Computed values

With DFT-PBE, we obtain for TiSiO4 [P63mc] (remark: doubtful: it includes the strain energy of another functional's geometry) a formation energy of -2.84 eV per atom.

Calculations on L12 Ag3Au [Pm-3m] with DFT-PBEsol yield a formation energy of -0.05 eV per atom.

With SevenNet-0 (machine-learned potential), we obtain for hexagonal FeSe [P63/mmc] a formation energy of -0.10 eV per atom. Experimentally, it has a formation enthalpy of -0.39 eV/atom (NiAs type, 298 K).

Calculations on tetragonal PZT 50/50 [P4mm] with DFT-PBEsol (remark: doubtful: it includes the strain energy of another functional's geometry) yield a formation energy of -2.45 eV per atom.

With DFT-PBE, we obtain for tetragonal TiWRu2 [P4/mmm] (remark: doubtful: it includes the strain energy of another functional's geometry) a formation energy of -0.26 eV per atom.

Calculations on orthorhombic In3Au2AlSb6 [C222] with DFT (r2SCAN) yield a formation energy of -0.06 eV per atom.

With DFT-PBEsol, we obtain for cubic MnCoNiGe [F-43m] a formation energy of -0.20 eV per atom.

With DFT-PBEsol, we obtain for tetragonal Fe3Co [P4/mmm] a formation energy of -0.02 eV per atom.

Calculations on orthorhombic Zr3Co2Ni2Si5 [Pmm2] with DFT (r2SCAN) (remark: doubtful: it includes the strain energy of another functional's geometry) yield a formation energy of -0.51 eV per atom.

Calculations on tetragonal MgMnO3 [I4/mcm] with DFT-PBEsol yield a formation energy of -2.04 eV per atom.

Calculations on monoclinic Co4IrSi10 [C2/m] with MACE-MPA-0 (machine-learned potential) yield a formation energy of -0.48 eV per atom.

With RPBE, we obtain for monoclinic PdVGeSi [Pm] (remark: doubtful: it includes the strain energy of another functional's geometry) a formation energy of -0.26 eV per atom.

With rev-vdW-DF2, we obtain for rhombohedral Hf3Te4 [R-3m] (remark: doubtful: it includes the strain energy of another functional's geometry) a formation energy of -0.52 eV per atom.

Calculations on trigonal TaSiC2 [P3m1] with MACE-MPA-0 (machine-learned potential) yield a formation energy of -0.08 eV per atom.

Calculations on LiMgSb [P4/nmm] with DFT (r2SCAN) yield a formation energy of -0.60 eV per atom.

Calculations on AgGaSeTe [R3m] with r²SCAN+D3(BJ) yield a formation energy of -0.05 eV per atom.

Calculations on monoclinic InScO3 [C2/m] with DFT-PBE (remark: doubtful: it includes the strain energy of another functional's geometry) yield a formation energy of -2.47 eV per atom.

With DFT (r2SCAN), we obtain for orthorhombic Zr5TiN6 [Pmmm] a formation energy of -1.96 eV per atom.

With DFT (LDA), we obtain for Hf4MoTa5Si6 [P3] (remark: doubtful: it includes the strain energy of another functional's geometry) a formation energy of -0.63 eV per atom.

Calculations on orthorhombic CuSn8Sb [C222] with DFT-PBE yield a formation energy of 0.09 eV per atom.

With DFT-PBEsol, we obtain for tetragonal HfAgGe [I4/mmm] a formation energy of -0.44 eV per atom.

With PBE+D3(BJ), we obtain for NbMo3Se8 [Pmm2] a formation energy of -0.72 eV per atom.

With rev-vdW-DF2, we obtain for monoclinic SnHg3Se3Te [Pm] a formation energy of -0.10 eV per atom.

Calculations on Li2Co3NbO8 [R-3m] with DFT-PBE yield a formation energy of -1.71 eV per atom.